| crystal | space group | functional | result |
|---|---|---|---|
| TmCrTeO6 | P-31c | r2SCAN+U | me* 0.86 m0 |
| GaAlS3 | Cmc21 | r2SCAN+rVV10 shifted to the HSE06 gap | refractive index at 589 nm for light polarized along a 2.48; refractive index along the b axis at 589 nm 2.39; refractive index along the c axis at 589 nm 2.59 |
| Pd12Ag5Au | C2/m | r²SCAN | nearest-neighbour Ag–Ag distance 2.77 Å; nearest-neighbour Pd–Pd distance 2.77 Å; Pd–Au nearest-neighbor distance 2.79 Å |
| Sr(H2PO2)2 | C2/c | r2SCAN+rVV10 | elastic constant C46 -3.7 GPa |
| V5Sb4 | I4/m | r²SCAN | V 3d orbital occupancy per atom 4.0; mean energy of the filled vanadium 3d states measured from the Fermi level -1.64 eV; Sb 5s orbital occupancy per atom 1.7; mean energy of the filled antimony 5s states measured from the Fermi level -9.73 eV; Sb 5p orbital occupancy per atom 3.6; mean energy of the filled antimony 5p states measured from the Fermi level -3.15 eV |
| Mg2Rh4Si3 | Cmce | r²SCAN | interband ε2 at 3 eV 11; interband ε2 at 5 eV 7.0 |
| K2GeI2Cl2 | I4/mmm | r2SCAN+rVV10 | Ge–Cl nearest-neighbor distance 2.59 Å; Ge–I nearest-neighbor distance 2.98 Å; K–Cl nearest-neighbor distance 3.42 Å |
| Mg2CoH4 | Cmcm | r²SCAN | Co 3d orbital occupancy per atom 8.2; centre of gravity of the occupied Co 3d states with respect to the top of the valence band -2.29 eV; H 1s orbital occupancy per atom 1.5; centre of gravity of the occupied H 1s states with respect to the top of the valence band -5.84 eV |
| CsBaF3 | C2/c | r²SCAN | Ba–F nearest-neighbor distance 2.56 Å; Cs–F nearest-neighbor distance 2.97 Å |
| Tl2Sc2NpS6 | C2/m | HSE | computed smallest direct gap 2.18 eV |
| Ba2Ir2Zn3Ga | Cm | r²SCAN | average volume of barium atoms by Bader partitioning 28.1 Å3; average volume of iridium atoms by Bader partitioning 26.3 Å3; average volume of zinc atoms by Bader partitioning 18.5 Å3; average volume of gallium atoms by Bader partitioning 19.7 Å3 |
| Rb3CaCu2F9 | C2 | r2SCAN+U | ⟨q_Bader⟩(Rb) 0.90 e; ⟨q_Bader⟩(Ca) 1.66 e; ⟨q_Bader⟩(Cu) 1.44 e; ⟨q_Bader⟩(F) -0.80 e |
| KSb2 | C2/m | r2SCAN+rVV10 | convex hull distance ΔE_hull 0.0 meV/atom; E_coh 2.56 eV per atom; calculated density 4.46 g/cm³; formation enthalpy with spin-orbit coupling -0.390 eV per atom |
| Ag5Au6Sb | Immm | r²SCAN | Sb 5p orbital occupancy per atom 3.6; mean energy of the filled antimony 5p states measured from the Fermi level -4.04 eV |
| Cs3TmY2S6 | C2/m | r2SCAN+rVV10 | Tm–S nearest-neighbor distance 2.73 Å; Y–S nearest-neighbor distance 2.76 Å; Cs–S nearest-neighbor distance 3.44 Å |
| Bi4Se3S3 | Pmc21 | r2SCAN+rVV10 shifted to the HSE06 gap | computed onset–gap separation (E_onset − E_gap) 0.23 eV; direct absorption onset at α = 10 μm⁻¹ 2.19 eV; direct absorption coefficient at 589 nm 5.8 per μm; ideal PCE at 0.5 μm absorber thickness (direct transitions only) 24.0 % |